Simulation summary

Crystal	System	Functional	Remark	ΔΔE_ads vs. clean surface (positive = weaker binding) [eV]
Ru(CH2CHCH2)2(cod) adsorbed on Ru(0001) precovered with 7.5 O per nm²	1.59 nm² cell, cod: 1,5-cyclooctadiene	rev-vdW-DF2	this method missed its lab check on clean surfaces; it may split as it lands	-0.03